| formula | system | functional | remark | result |
|---|---|---|---|---|
| the gas-phase dissociation GaMe2(OCH2CF3) → GaMe2 + OCH2CF3 | - | PBE0-D3(BJ)//ωB97X-D3(BJ) | not checked against measurements | 0 K bond dissociation energy 4.10 eV |
| first transition state encountered when aqueous Cl⁻ breaks the Al-O bond of Al(OH)2(H2O)-OAl(OH)2(H2O) (a cluster representing Al2O3) | 3 further explicit waters, etchant at 1 mol/L, a path on which the metal first binds the new group; at this point: Al-Cl forms | B3LYP-D4/C-PCM | - | Al–O distance to the leaving group 1.852 Å; imaginary frequency (absolute value) 60 1/cm; forming Al–Cl bond distance 2.803 Å; attack angle relative to the bond to the leaving group 178 ° |
| clean molybdenum (110) versus OH-terminated amorphous HfO2 (6.7 OH/nm²) | initial uptake of MoCl5 after the inhibitor butylphosphonic acid (100 Pa; a full layer wherever it stays), precursor supplied at 10 Pa | transition-state theory on rev-vdW-DF2//r2SCAN+rVV10 (no better than guessing on published processes) | this method missed its lab check on sticking probabilities; first steps on ideal surfaces, not a film's selectivity; one patch of a glass that a learned potential made; this approach missed its lab check on selectivity; uptake on HfO2 may be too high | log10 of the uptake selectivity for Mo(110) over HfO2 (ratio of rates) at 250 °C -33.5 |
| wurtzite Al0.83Sc0.17N doped with 16.7% La on the cation sites | no applied stress, one quasirandom Al32Sc8La8N48 supercell, lowest-energy route found for polarity inversion of 48 f.u., path unconstrained | r2SCAN+rVV10 | - | volume per cation at the transition state 25.12 Å3; transition-state c/a ratio 1.566; calculated energy gap (at the transition state) 2.50 eV |
| fluorosilicate glass (SiOF) with 7% F (modelled as Si36F8O68) | reaction Si-F + HBr → Si-Br + HF of one molecule with one Si-F bond, at one 1.58 Å bond picked for a low transition state, with the attacked Si bonded to 1 F and 3 O, and the leaving F to 1 Si | rev-vdW-DF2 on r2SCAN+rVV10 geometries | barely checked against measurements; the glass is a bond-switching model; probably about 0.2 eV too low, to judge by coupled cluster on molecules | barrier height ΔE‡ relative to the infinitely separated molecule and glass 1.30 eV; activation energy E_a from the lowest-energy pre-reaction state at the bond 1.71 eV |
| gas-phase ion-pair formation e⁻ + ReMe4 → ReMe3⁺ + CH3⁻ + e⁻ | - | CCSD(T)//ωB97X-D3(BJ) | not checked against measurements | thermodynamic energy threshold E_thr at 0 K 9.14 eV |
| gaseous Nb(OEt)5 | name: pentaethoxoniobium | binary-encounter-Bethe (BEB) theory on Hartree-Fock orbitals with an ωB97M-V threshold | not checked against measurements; Hartree-Fock's electronic state may differ from DFT's | electron-impact TICS at 10 eV 0.164 Å²; electron-impact TICS at 12 eV 0.864 Å²; electron-impact TICS at 15 eV 3.41 Å²; electron-impact TICS at 20 eV 10.9 Å²; electron-impact TICS at 30 eV 23.2 Å²; electron-impact TICS at 50 eV 34.5 Å² |
| product-side complex on the gas-phase ligand-exchange pathway from NbCl5 + Zn(C2H5)2 to Nb(C2H5)Cl4 + Zn(C2H5)Cl | spin multiplicity 1 | ωB97X-D3(BJ) | - | d(Nb–Cl) for the bond broken by the reaction 2.55 Å; Mayer bond order for the niobium–chlorine bond that undergoes cleavage in the reaction 0.66; d(Zn–C) for the bond broken by the reaction 4.22 Å; Mayer bond order for the zinc–carbon bond that undergoes cleavage in the reaction 0.00; Nb–C distance (bond formed in the reaction) 2.11 Å; Mayer bond order of the new Nb–C bond made by the reaction 1.15 |